Al$_{6}$Cu$_{7}$ (R$\bar{3}$m), (10$\bar{1}$1) slab, film thickness 12.4 Å / r²SCAN+D3(BJ) / density of states within about 0.2 eV of the Fermi level: 0.262 states/eV per atom